| Crystal | Symmetry | Case | Theory | Net moment [μB per atom] |
|---|---|---|---|---|
| dirubidium manganese tetrafluoride | No. 139 | - | DFT-HSE06 | 0.00 |
| PbCrF6 | R-3 | on the lattice of PbMoF6 | MGGAC | 0.25 |